First-principles data

r2SCAN predicts that O at a vacancy of W near W on Si's site in pentatungsten trisilicide (W₅Si₃) in I4/mcm (replacing one 8h Si atom) has a distance from the O defect atom to the nearest W site of the perfect lattice of 1.29 Å.